Calculated properties

According to MACE-MPA-0+D3(BJ) (machine-learned potential), a neutral vacant Zn site (VZn) (site 4 of 4) in monoclinic Zn4CdS5 (space group Cm) (30-atom cell, chemical potentials of the pure elements) has a defect formation enthalpy ΔH_f of 3.96 eV.

According to MS2, a neutral vacant O site (VO) (next to 2 Li, 1 Ni and 1 W) in triclinic W2NiLi2O8 (space group P-1) (26-atom cell, chemical potentials of the pure elements) (remark: doubtful: it includes the strain energy of another functional's geometry) has a defect formation enthalpy ΔH_f of 5.38 eV.

At the DFT (PBEsol) level, a neutral vacant Si site (VSi) (next to 6 Hf and 2 Si) in C49 HfSi2 (supercell of 30 atoms, under silicon-rich conditions) shows a defect formation enthalpy ΔH_f of 1.05 eV.

At the DFT (r2SCAN) level, a neutral Te-on-Ga antisite defect (TeGa) (site 2 of 2) in defect chalcopyrite Ga2CdTe4 (space group I-4) (35-atom cell, chemical potentials of the pure elements) (remark: doubtful: it includes the strain energy of another functional's geometry) shows a defect formation enthalpy ΔH_f of 2.73 eV.

According to PBE+D4, a neutral Li interstitial in Na6Cl5I (space group Cmmm) (24-atom cell, from the pure elements) (remark: doubtful: it includes the strain energy of another functional's geometry) has a defect formation enthalpy ΔH_f of 2.03 eV.

According to DFT (PBEsol), a neutral Sb-on-Y antisite defect (SbY) in half-Heusler PtYSb (24-atom cell, chemical potentials of the pure elements) has a defect formation enthalpy ΔH_f of 3.30 eV.

According to DFT (r2SCAN), a neutral Zn-on-Hg antisite in Mg2HgZnO4 (space group Amm2) (32-atom cell, from the pure elements) has a defect formation enthalpy ΔH_f of -2.90 eV.

At the DFT (PBE) level, a neutral Ge-on-P antisite defect (GeP) (site 3 of 3) in a sheet of GeP (supercell of 36 atoms, under germanium-rich conditions) shows a defect formation enthalpy ΔH_f of 1.30 eV.

According to DFT (PBEsol), neutral interstitial O (O_i) in delta′-Ti2N (space group I41/amd) (supercell of 30 atoms, under titanium-rich conditions) has a defect formation enthalpy ΔH_f of -4.99 eV.

According to DFT (PBE), a neutral Ni-on-Cu antisite defect (NiCu) in rhombohedral Al5CuNi (space group R3m) (28-atom cell, chemical potentials of the pure elements) (remark: doubtful: it includes the strain energy of another functional's geometry) has a defect formation enthalpy ΔH_f of -0.63 eV.

According to PET-MAD-S 1.6 (machine-learned potential), a neutral Ta vacancy in TaNbC2 (space group P4/mmm) (32-atom cell, from the pure elements) has a defect formation enthalpy ΔH_f of 4.00 eV.

At the DFT (PBE) level, a neutral vacant Mn site (VMn) in cubic AlMn2Nb (space group Fm-3m) (32-atom cell, chemical potentials of the pure elements) shows a defect formation enthalpy ΔH_f of 1.37 eV.

At the DFT (PBEsol) level, a neutral H vacancy in HAlO2 (space group Pmn21) (32-atom cell, from the pure elements) shows a defect formation enthalpy ΔH_f of 2.85 eV.

At the SevenNet-l3i5 (machine-learned potential) level, a neutral In vacancy (site 3 of 5) in In5AlN6 (space group P3m1) (36-atom cell, from the pure elements) shows a defect formation enthalpy ΔH_f of 5.98 eV.

At the DFT (r2SCAN) level, a neutral Ga-on-Li antisite (8-fold site) in Li2Ga (space group Cmcm) (36-atom cell, Ga-rich) shows a defect formation enthalpy ΔH_f of -0.25 eV.

According to PBEsol+D3(BJ), neutral interstitial O (O_i) in hexagonal Ga2Sr (space group P6/mmm) (supercell of 24 atoms, under strontium-rich conditions) (remark: doubtful: it includes the strain energy of another functional's geometry) has a defect formation enthalpy ΔH_f of -3.38 eV.

At the rev-vdW-DF2 level, a neutral Si-on-Ge antisite defect (SiGe) (next to 2 Ge and 2 Si) in triclinic Ge3Si (space group P-1) (supercell of 32 atoms, under silicon-rich conditions) (remark: doubtful: it includes the strain energy of another functional's geometry) shows a defect formation enthalpy ΔH_f of 0.00 eV.

According to vdW-DF-C09, a neutral Nb-on-Hf antisite defect (NbHf) in orthorhombic Nb2TaHfN4 (space group Pmm2) (32-atom cell, chemical potentials of the pure elements) (remark: doubtful: it includes the strain energy of another functional's geometry) has a defect formation enthalpy ΔH_f of 0.87 eV.

At the rSCAN level, a neutral vacant Si site (VSi) in chalcopyrite MgSiN2 (32-atom cell, chemical potentials of the pure elements) (remark: doubtful: it includes the strain energy of another functional's geometry) shows a defect formation enthalpy ΔH_f of 11.25 eV.

At the PET-OMat-S+D3(BJ) (machine-learned potential) level, neutral interstitial Cu (Cu_i) in trigonal AlGa2P3 (space group P3m1) (24-atom cell, chemical potentials of the pure elements) shows a defect formation enthalpy ΔH_f of 1.52 eV.

At the MACE-MPA-0 (machine-learned potential) level, a neutral Te vacancy in zinc-blende CdTe (space group F-43m) (32-atom cell, Te-rich) shows a defect formation enthalpy ΔH_f of 2.52 eV.

At the revTPSS level, a neutral Si vacancy (site 1 of 2) in HfSi5N8 (space group I-4) (28-atom cell, from the pure elements) (remark: doubtful: it includes the strain energy of another functional's geometry) shows a defect formation enthalpy ΔH_f of 7.81 eV.

At the MACE-MPA-0+D3(BJ) (machine-learned potential) level, neutral interstitial Li (Li_i) in monoclinic Ta2LuYO8 (space group P2) (24-atom cell, chemical potentials of the pure elements) shows a defect formation enthalpy ΔH_f of 0.01 eV.

At the DFT-LDA level, a neutral vacant Ca site (VCa) in α-CaF2 (supercell of 24 atoms, under calcium-rich conditions) (remark: doubtful: it includes the strain energy of another functional's geometry) shows a defect formation enthalpy ΔH_f of 14.77 eV.